compound; space group; theory; theoretical fundamental gap including spin–orbit effects [eV]
MnAu6Zn2; C2/m; r2SCAN meta-GGA; 0.00